Calculated properties

Calculations on an excess oxygen atom in a-Ru72B28 (energetically most favourable site in one cell, with ruthenium neighbours 1.98, 1.98, 2.01 and 2.02 Å away, ZPVE omitted) with r2SCAN (remark: not checked against measurements; a learned potential made the glass) yield a lowest site solution energy per atom referenced to gaseous O2 in its triplet state of -0.66 eV.